cesium thallium plutonium oxide Cs<sub>4</sub>TlPu<sub>3</sub>O<sub>12</sub> in No. 12
functional: r²SCAN
energy above hull (E<sub>hull</sub>): 31 meV per atom
cohesive energy per atom: 4.77 eV/atom
crystal density: 7.67 g/cm^3
ΔE<sub>f</sub> with SOC: -2.395 eV/atom